According to r2SCAN with HSE06 band edges, N substituting for O (N(O)) in Mg2 O8 Ti3 (No. 186) (2b site (1/3, 2/3, 0.79)) (remark: further charges may be stable) has an E(+3/-1) - E_VBM of 1.60 eV and an E_CBM - E(+3/-1) of 2.79 eV.
According to r2SCAN+rVV10 with HSE06 band edges, P substituting for S (P(S)) in beta-GaS has an E(0/-1) - E_VBM of 0.53 eV and an E_CBM - E(0/-1) of 1.87 eV.
At the r2SCAN with HSE06 band edges level, F substituting for O (F(O)) in Al1 N1 O2 Zn2 (No. 36) shows an E(+1/0) - E_VBM of 3.26 eV and an E_CBM - E(+1/0) of 0.05 eV.
According to HSE, N substituting for S (N(S)) in Ag2 In2 S1 Se3 (No. 5) has an E(0/-1) - E_VBM of 0.52 eV and an E_CBM - E(0/-1) of 0.65 eV.
At the r2SCAN with HSE06 band edges level, Sb on Sn's site in BaSn(PO4)2 (C2/m) shows an E(+1/-1) - E_VBM of 3.73 eV and an E_CBM - E(+1/-1) of 2.21 eV.
According to r2SCAN with HSE06 band edges, an Ag-on-In antisite defect (Ag(In)) in Ag1 In1 O8 S2 (No. 12) (remark: further charges may be stable) has an E(-1/-2) - E_VBM of 2.81 eV and an E_CBM - E(-1/-2) of 1.50 eV.
At the r2SCAN with HSE06 band edges level, Mg substituting for Al (Mg(Al)) in Al7 In1 N8 (No. 8) (Wyckoff position 2a (0.09, 0, 0.67)) (remark: further charges may be stable) shows an E(0/-1) - E_VBM of 0.88 eV and an E_CBM - E(0/-1) of 3.65 eV.
According to HSE, C on P's site in Ca3AlP3 (Pnma) (site 4c at 0.04 0.25 0.35) (remark: further charges may be stable) has an E(0/-1) - E_VBM of 0.24 eV and an E_CBM - E(0/-1) of 1.32 eV.
At the DD-RSH-CAM level, Sn on Ga's site in zinc-blende GaP (F-43m) (remark: further charges may be stable) shows an E(+1/0) - E_VBM of 2.28 eV and an E_CBM - E(+1/0) of 0.04 eV. Experimentally, GaP (F-43m) has a defect level below the conduction band of 69 meV (for Sn, donor). Experimentally, GaP (zincblende, F-43m) has a defect level below the conduction band of 0.072 eV (for Sn, donor, Ga site).
At the DD-RSH-CAM level, Se on Zn's site in zinc-blende ZnSe (F-43m) shows an E(+2/+1) - E_VBM of 0.57 eV, an E_CBM - E(+2/+1) of 2.49 eV, an E(+1/0) - E_VBM of 0.96 eV, an E_CBM - E(+1/0) of 2.10 eV, an E(0/-1) - E_VBM of 2.21 eV and an E_CBM - E(0/-1) of 0.85 eV.
At the r2SCAN with HSE06 band edges level, Al vacancy in SrAl2S4 (Fddd) (site 32h at 0.08 0.3 0.25) (remark: further charges may be stable) shows an E(-2/-3) - E_VBM of 2.97 eV and an E_CBM - E(-2/-3) of 1.85 eV.
According to DD-RSH-CAM, P on Ga's site in zinc-blende GaAs (F-43m) has an E(+2/+1) - E_VBM of 0.70 eV, an E_CBM - E(+2/+1) of 0.83 eV, an E(+1/0) - E_VBM of 1.00 eV and an E_CBM - E(+1/0) of 0.53 eV.